DFT results

According to DFT (r2SCAN), K2CaH4 (I4/mmm, #139) has an E_f of -0.4 eV per atom.

According to revTPSS, Zr2GaC (P6_3/mmc, #194) has an E_f of -0.8 eV per atom.

At the DFT (r2SCAN) level, In4Si2O8(OH)F3 (Pc, #7) shows an E_f of -2.3 eV per atom.

According to r2SCAN+rVV10, Mg3MnTe4 (P-4m2, #115) has an E_f of -0.9 eV per atom.

According to r2SCANh, Be2PbSnP4 (I-4, #82) has an E_f of -0.2 eV per atom.

According to DFT (r2SCAN), ordered Zr2Sn0.125Si0.875 (I422, #97) has an E_f of -0.8 eV per atom.

According to r2SCAN+rVV10, KPb3Te4 (Cmmm, #65) has an E_f of -0.5 eV per atom.

According to hybrid DFT (HSE06), γ-magnesium orthogermanate has an E_f of -2.4 eV per atom.